DFT results

Formula & System & Functional & Remark & Vertical emission energy for radiative hole capture at charge state -2 [eV] \\
\hline
monoclinic hafnium dioxide & N$_{\mathrm{i}}$, M$_{tot}$ = 0 μ_B at q = -1, M$_{tot}$ = 1 μ_B at q = -2 & DD-r2SCAN & a lower electronic state was found; one charge is never the lowest (negative U); the host also self-traps holes; such values missed their lab check & 1.68 \\